First-principles data

amorphous InGaZnO<sub>4</sub> quenched at 3 K/ps, O atom (bonded to 2 Ga and 1 Zn; 2.65 Å from the defect) at an O vacancy (charge 0; the missing O was bonded to 2 In and 1 Ga; nearest metals Ga at 1.5 Å, In at 1.8 Å, In at 2.4 Å, Zn at 3.2 Å and Zn at 3.2 Å) / LAK on r2SCAN geometries (remark: such values missed their lab check; a learned potential made the glass) / nuclear quadrupole coupling constant C_Q of ¹⁷O 4.71 MHz